Simulation summary

Calculations on orthorhombic potassium cadmium trifluoride with r2SCAN yield a density of 4.28 g/cm³, an energy relative to competing phases of -19 meV/atom and a cohesion energy of 3.62 eV atom⁻¹.
Calculations on monoclinic NaAlSiO₄ (space group #14) with r²SCAN+rVV10 yield a density of 2.47 g/cm³, an energy relative to competing phases of 56 meV/atom and a cohesion energy of 5.96 eV atom⁻¹. Measurements on NaAlSiO4 (nepheline (hexagonal), P63) find a density of 2.61 g/cm³.
Calculations on AgScOBr (space group Pmmn) with r²SCAN+rVV10 yield a density of 4.90 g/cm³, an energy relative to competing phases of 209 meV/atom, a cohesion energy of 5.03 eV atom⁻¹ and a density of states at the Fermi level of 0.07 per eV per atom.
With r2SCAN, we obtain for rhombohedral Pd₃TlBiS₂ (space group #166) a density of 9.08 g/cm³, an energy relative to competing phases of 41 meV/atom, a cohesion energy of 3.60 eV atom⁻¹ and a density of states at the Fermi level of 0.48 per eV per atom.